First-principles data

Q: What does RPBE on rescaled r2SCAN geometries give for a freestanding [100]-oriented nanowire, 1.06 nm in diameter, of tetragonal Al$_{3}$Os$_{2}$ (I4/mmm, No. 139) (20 atoms per unit cell, composition Al$_{12}$Os$_{8}$) (remark: functionals differ widely on its moments)?
A: The density of states at the Fermi level is 0.641 states/(eV atom).

Task: estimate the ωB97M-V/SMD//B3LYP-D4 result for the aqueous oxidation of the Si-Si bond of SiF3-Si(SiH3)2GeH3 (a cluster model of SiGe) by HO2⁻ (3 further explicit waters, etchant at 1 mol/L, an alternative to the lowest path found, multistep oxidation) (remark: this method missed its lab check; rough, as a constrained structure stands in for a saddle).
Answer: Gibbs energy barrier at 25 °C (largest rise from the reactants or any minimum reached first) 85.1 kJ/mol